Simulation summary

We ran r²SCAN+rVV10 on Ti(OtBu)4 adsorbed on bare Cu(111) (intact molecule, surface coverage 0.67 nm^-2) and found that its net Bader charge of the adsorbate is -0.08 e and its adsorption-induced work function change is -0.63 eV.
We ran r²SCAN+rVV10 on Pt(MeCp)Me3 adsorbed on Si(100)-(2×1), with one Cl on each dimer atom (intact molecule, surface coverage 0.85 nm^-2) and found that its net Bader charge of the adsorbate is 0.02 e and its VL shift upon adsorption is -0.07 eV.
When AlCl3 adsorbed on a bare AlN(10-10) slab (intact molecule, surface coverage 1.08 nm^-2) is calculated with r²SCAN+rVV10 (remark: at best metastable, as a reacted form is lower in r2SCAN+rVV10), the net Bader charge of the adsorbate is -0.08 e and the VL shift upon adsorption is 0.51 eV.
When HCl adsorbed on the bare (111) facet of Ni (intact molecule, surface coverage 1.20 nm^-2) is calculated with r²SCAN+rVV10 (remark: at best metastable, as a reacted form is lower in r2SCAN+rVV10), the net Bader charge of the adsorbate is 0.02 e, the adsorption-induced work function change is -0.44 eV and the modulus of the adsorbate's Hirshfeld-projected spin magnetic moment is 0.02 μ_B.